Computed values

HISS gives the (11-20) facet of rhombohedral Cd3Mg2S5 in R-3m, no. 166 (t_film = 3.8 Å) (remark: doubtful: it includes the strain energy of another functional's geometry) a surface energy γ of 0.56 J/m^2.
PBEsol predicts that the (0 0 1) facet of B1 yttrium monoantimonide (t_film = 18.4 Å) has a surface energy γ of 0.63 J/m^2.